First-principles data

compound  space group  case  method  remark  result
RuO adsorbate on the Al/Ru-terminated RuAl(110) facet  -  -  r²SCAN+rVV10//rev-vdW-DF2  the same calculation in rev-vdW-DF2 missed its lab check; some starts fell apart, so it may be short-lived; the slab's lower magnetic state isn't used  formation energy (against Ru(s), H2O(g) and H2(g)) 1.44 eV
O vacancy near the interface of orthorhombic HfO2(100) on amorphous SiO2  -  site 0.3 Å inside orthorhombic HfO2, counted from interface 2, coordinated to 2 Hf and 1 Si  DFT (r2SCAN)  one site in one model; the same calculation in HSE06 missed its lab check  transition level above valence band of orthorhombic HfO2 (0/-1) 4.34 eV; transition level above valence band of orthorhombic HfO2 (-1/-2) 4.71 eV
Y at the Σ13 (320)[001] symmetric tilt grain boundary in fcc Cu  -  area per solute atom of 0.69 nm²  DFT (r2SCAN)  only its sign was checked against measurements  Rice-Wang change in the work of separation per solute atom (negative if embrittling) (solute at its most stable site on either fracture surface) -0.41 eV; change in the work of separation per area (solute at its most stable site on either fracture surface) -0.09 J/m²
gas-phase insertion reaction of SiHCl with TaI5 giving Ta(SiHClI)I4  -  -  ωB97X-D3(BJ)  the bond is only partly broken in the product  Hirshfeld charge on the Ta in the product 0.24 e; Hirshfeld charge on the Si in the product 0.15 e
Al(CH3)3* ⟶ Al(CH3)2* + CH3* on Al/Ni-terminated NiAl(110) with a Cp areal density of 3.7 per nm²  -  simulation cell of 1.64 nm² in the surface plane  optB88-vdW//rev-vdW-DF2  the same calculation in rev-vdW-DF2 missed its lab check on clean surfaces' barriers; an adsorbed state may be short-lived; the barrier may be too high, as the path starts above the reactants' lowest state; the saddle has no imaginary mode on a rigid slab; the saddle is mainly another motion than the bond's breaking  reverse activation barrier from the separately adsorbed products 0.88 eV
IrO2  P42/mnm, tetragonal  B bound to the O vacancy, B coordination: 3 O, host Ir off-site  DFT (r2SCAN)  rough, from a coarse k-mesh  relaxation volume 0.5 Å³
reaction Cu(hfac)(vtms)* → Cu(vtms)* + hfac* on Al/Cu-terminated η2-CuAl(001) (axes b < c < a)  -  hfac: hexafluoroacetylacetonate, vtms: vinyltrimethylsilane, SiC5H12  harmonic transition-state theory on RPBE//rev-vdW-DF2  it probably has a faster way to split  log10 of the forward rate constant in s⁻¹ (200 °C) 12.2; log10 of the forward rate constant in s⁻¹ (300 °C) 12.2; log10 of the forward rate constant in s⁻¹ (400 °C) 12.3; log10 of the backward rate constant in s⁻¹ (300 °C, per site at unit coverages) 6.9; log10 of the reaction probability per collision from the gas (300 °C) 0.0
InSb (F-43m) at a substitutional Sn doping level of 4.5×10²⁰ cm⁻³ (In-site dopant fraction x = 3.12%)  -  neutral dopants in a periodic supercell, lattice constants fixed at the undoped r2SCAN+rVV10 values, without SOC  LAK on r²SCAN geometries  not checked against measurements  number of free electrons per dopant 1
all-amorphous SiO2-on-InGaZnO4 stack  -  C on O's site with added H (charge +5; 5.2 Å into the amorphous InGaZnO4 from the interface; nearest its centre are C at 1.3 Å, H at 1.3 Å and O at 1.5 Å) in a stack  PBEsol on HSE06 geometries  atoms' shifts narrowly missed their lab check; one small model of the interface; includes a wider rearrangement of the stack; an unsure alignment; atoms move off their sites  initial-state O 1s binding-energy shift caused by the defect (one atom 1.5 Å from the defect's centre) 0.76 eV; initial-state O 1s binding-energy shift caused by the defect (one atom 1.7 Å from the defect's centre, the lower in value of 2 sorts there) 1.54 eV; initial-state O 1s binding-energy shift caused by the defect (one atom 1.7 Å from the defect's centre, the higher in value of 2 sorts there) 1.61 eV; initial-state In 3d binding-energy shift caused by the defect (one atom 2.5 Å from the defect's centre) 0.80 eV; initial-state O 1s binding-energy shift caused by the defect (one atom 2.6 Å from the defect's centre) -0.33 eV; initial-state Zn 2p binding-energy shift caused by the defect (one atom 2.8 Å from the defect's centre) -0.11 eV
H/Ge(110) (H-capped everywhere but the reacting site)  -  band of the Ge-H stretch of GeH bonded to three Ge (2 modes per cell) beside the reacting site before the step B2H6(g) → BH3* + BH3(g) (at two bonded surface atoms (bare Ge and bare Ge)), lateral cell size 1.4 nm²  DFT (PBEsol)  -  mean length of the stretching bonds 1.555 Å
ZnO  -  nearest-neighbor N_O–Ag_Zn pair, charge +1, spin 1/2, about Cs symmetry, nucleus: Zn with 3 O at 1.94 to 1.96 Å, 3.09 Å from the atom with the most spin, mean of 2 alike  r²SCAN on HSE06 geometries  this charge is never the stable one; the ground state is unsure; the isotropic part lacks core polarization  isotropic ⁶⁷Zn hyperfine coupling a -33.7 MHz; axial ⁶⁷Zn hyperfine coupling b (A∥ = a + 2b) -2.37 MHz
amorphous In-Ga-Zn oxide (In:Ga:Zn = 2:1:1)  -  In atom (bonded to 4 O at 2.01 to 2.11 Å), defect-free, quenched sample 8  HSE06 on r²SCAN geometries  such values missed their lab check, which had only other elements; a learned potential made the glass  quadrupole coupling C_Q of ¹¹⁵In -198 MHz
amorphous SiO2 with 4.1 F per nm²  -  ligand transfer F* + BBr3 → Br* + BFBr2, which hands Br to a top Si atom (originally bonded to 3 O and 1 F), 1.45 nm² cell  r²SCAN+rVV10  one patch of a glass that a learned potential made; the surface is metastable, as it has a lower form  Bader charge of the reacting Si atom at the transition state 3.29 e; Bader charge of the reacting F atom at the transition state -0.89 e; Bader charge of the reacting B atom at the transition state 1.77 e; Bader charge of the reacting Br atom at the transition state -0.52 e
the reaction Zr(N(CH3)2)2* + H* → Zr(N(CH3)2)* + HN(CH3)2* on Al-terminated D023-ZrAl3(110)  -  -  harmonic transition-state theory on RPBE//rev-vdW-DF2  the saddle is only one stage's, and another may be higher; DFT didn't follow the whole path  log10 of the forward rate constant in s⁻¹ (200 °C, per site at unit coverages) 2.1; log10 of the forward rate constant in s⁻¹ (300 °C, per site at unit coverages) 4.2; log10 of the forward rate constant in s⁻¹ (400 °C, per site at unit coverages) 5.7; log10 of the backward rate constant in s⁻¹ (300 °C, per site at unit coverages) 5.6
hydroxylated (010) surface of β-Ga2O3 with terminal and bridging OH densities of 5.8 and 5.8 nm⁻², respectively  -  reaction O-H* + ZnCl2 → O-ZnCl* + HCl (first ligand exchange), 1.37 nm² slab cell  HSE06-D3(BJ)//r²SCAN+rVV10  r2SCAN+rVV10 missed its lab check on barriers; a higher saddle may lie on the way; a lower path may exist; the saddle covers only a later part of the step  activation barrier (from the adsorbed state) 1.37 eV
amorphous In-Zn-O with In:Zn = 1:1  -  O atom (bonded to 1 In and 2 Zn; 2.52 Å from the defect) at an O vacancy with one H 2.0 Å away (charge -1; as H on metal; the missing O was bonded to 1 In and 3 Zn; the metals nearest to the vacant site are In at 1.6 Å, Zn at 1.9 Å, Zn at 2.1 Å, Zn at 2.6 Å and Zn at 3.3 Å)  LAK on r²SCAN geometries  such values missed their lab check; a learned potential made the glass; it may ionize in a larger cell; metals trap two of the electrons, and in HSE06 such forms are almost never as stable as charge +1  quadrupole coupling C_Q of ¹⁷O 4.23 MHz
gaseous In2(C7H16NO2)2(Me)4 (C7H16NO2 has SMILES COCCNCC(C)(C)[O-])  -  from the crystalline phase in P-1 with Z_prim = 2, hypothetical structure borrowing the Al analogue's packing  rev-vdW-DF2  -  dipole moment 0.59 D; mean In-O bond length 2.231 Å; mean In-C bond length 2.180 Å; mean In-N bond length 2.560 Å
AlN  -  nearest-neighbor H_i–Zr_Al pair, charge 0, atom: N with 4 Al at 1.91 to 1.95 Å and 1 Zr at 2.92 Å, 2.9 Å from the defect  DFT (r2SCAN)  -  Bader charge of N (ground state) -2.39 e; change in the Bader charge of N (from the perfect crystal) 0.01 e
one C atom on free-standing monolayer 1H-MoS2 with one S vacancy in the upper face  -  at the transition state for passing through  r²SCAN+rVV10  bonds of the sheet break open; new bonds form within the sheet  deformation energy of the sheet 4.94 eV; net spin moment 0.00 μB
one added water molecule (whole or as two hydroxyls) in amorphous In-Ga oxide (In:Ga = 1:5)  -  charge 0, as two hydroxyls, with O bonded to Ga at 1.94 Å, In at 2.18 Å, In at 2.62 Å, and O bonded to Ga at 2.06 Å, In at 2.15 Å  DFT (r2SCAN)  a learned potential made the glass  highest harmonic wavenumber of the defect's atoms, with the host held 3656 cm-1; mean Bader charge of that O -1.29 e
anatase cell of 16 TiO2 units with indium replacing 1 of the titanium atoms and 1 H in the interstices  -  most stable configuration found, fully relaxed, Pm symmetry, ideal anatase axes, a ≤ b  r²SCAN+rVV10  not checked against measurements; includes local shifts around the defects  mean polar displacement of Ti along a 0.015 Å; mean polar displacement of Ti along b 0.000 Å; mean polar displacement of Ti along c 0.001 Å
V_O in a-Ga-Zn-O (Ga:Zn = 2:1)  -  site-averaged value  HISS + transition-state theory with r²SCAN prefactors  a learned potential made the glass; not checked against measurements  log10 of the lowest-barrier hop's rate per second (charge +2, the vacancy moves, at 100 °C) 1.5
shorted PbZr0.5Ti0.5O3-based FeCAP (P4mm phase, (001) orientation) with Ag(001) electrodes  -  16 cation planes thick, ending in (Zr,Ti)O2 below and PbO above, ordered alloy, fcc Ag strained to fit the film, single domain, polarized toward the top interface  PBEsol with a finer k-mesh on r²SCAN+rVV10 geometries  the same calculation in HSE06 missed its lab check; sensitive to the k-mesh  electron barrier (interface that the polarization points away from) 1.65 eV; electron barrier (interface that the polarization points toward) 1.00 eV; hole barrier (interface that the polarization points away from) 0.75 eV; hole barrier (interface that the polarization points toward) 1.40 eV
In diffusion along the (11-22)[1-100] symmetric tilt grain boundary in hcp Ru  -  -  DFT (PBEsol)  the same calculation in r2SCAN missed its lab check  segregation energy from its most stable site in bulk Ru (negative if bound) -0.61 eV